| formula | space group | system | functional | remark | result |
|---|---|---|---|---|---|
| tetragonal CaMnSb2 | #129 | - | DFT-r2SCAN | not the ground state; doubtful | N(E) within ~0.4 eV of EF 0.455 states/eV per atom |
| CsCl-type RuSi | Pm-3m | - | HSEsol | - | N(E) within ~0.4 eV of EF 0.101 states/eV per atom |
| CaLa2CoO6 | R-3 | - | DFT-r2SCAN | doubtful: the run may have ended in a false, metastable or unconverged electronic or spin state | N(E) within ~0.4 eV of EF 0.330 states/eV per atom; spin polarisation in the vicinity of the Fermi level -98.13 %; maximum spin magnetic moment on a single atom 0.797 Bohr magnetons |
| L12 Ni3Fe | #221 | Au_Fe, 1 out of 8 | rMS-RPBEl | - | N(E) within ~0.4 eV of EF 0.682 states/eV per atom; spin polarisation in the vicinity of the Fermi level -56.25 %; total magnetization of the cell 37.81 Bohr magnetons; maximum spin magnetic moment on a single atom 3.094 Bohr magnetons |
| trigonal NbW2MoTe8 | #156 | - | r2SCAN+rVV10 | - | N(E) within ~0.4 eV of EF 0.299 states/eV per atom |
| trigonal NaBa2Ta3O9 | #164 | Vac_O^{0} (5-fold site), 30 atoms/cell | DFT-HSE06 | - | N(E) within ~0.4 eV of EF 0.220 states/eV per atom |
| trigonal Pt2Si (diplatinum silicide) | #157 | - | HISS | - | N(E) within ~0.4 eV of EF 0.149 states/eV per atom |
| monoclinic RhPt2Cu2Ni3 | #12 | - | DFT-r2SCAN | - | N(E) within ~0.4 eV of EF 1.255 states/eV per atom; mixing enthalpy with respect to I4/mmm RhPt2Cu5 and I4/mmm RhPt2Ni5 29.57 meV/atom |
| trigonal ordered Zr0.5Ti1.5CS | #156 | Vac_C^{0} (next to 6 Ti), 32 atoms/cell | HISS | - | N(E) within ~0.4 eV of EF 0.343 states/eV per atom |
| hexagonal ScTi3 | #194 | Hf_Sc, 1 out of 6 | HSEsol | - | N(E) within ~0.4 eV of EF 0.652 states/eV per atom |
| Ru2PtNiAl4 | P4mm | - | HSEsol | - | N(E) within ~0.4 eV of EF 0.240 states/eV per atom |
| hexagonal MgZrAl | #189 | Cd_Al (next to 2 Al, 3 Mg and 6 Zr), 1 out of 9 | r2SCAN+rVV10 | - | N(E) within ~0.4 eV of EF 0.533 states/eV per atom |
| monoclinic MgHf5Ir6 | #12 | Fe_Ir (next to 6 Hf, 4 Ir and 2 Mg), 1 out of 12 | DFT-PBEsol | - | N(E) within ~0.4 eV of EF 0.588 states/eV per atom |
| cubic ScAuCuGa | #216 | Ag_Cu, 1 out of 8 | DFT-PBEsol | - | N(E) within ~0.4 eV of EF 0.361 states/eV per atom |
| hexagonal V4N2PAs | #187 | - | DFT-r2SCAN | - | N(E) within ~0.4 eV of EF 0.709 states/eV per atom |
| cubic Co8Mn3AlGa4 | #221 | - | DFT-r2SCAN | - | N(E) within ~0.4 eV of EF 0.755 states/eV per atom; spin polarisation in the vicinity of the Fermi level 5.24 %; maximum spin magnetic moment on a single atom 3.214 Bohr magnetons; mixing enthalpy with respect to Fm-3m Co2MnGa and Fm-3m Co2AlGa 8.150 meV/atom |